DFT results

r²SCAN+rVV10 predicts that Fm-3m Au(110) on I-43m Li3NbO4(110), fit 2 (remark: this method failed a lab check: work of separation) has a work of interfacial separation of 0.779 J m-2.

r²SCAN+rVV10 gives Fm-3m Ni(110) on F-43m CdS(110) (remark: this method failed a lab check: work of separation) a work of interfacial separation of 2.06 J m-2.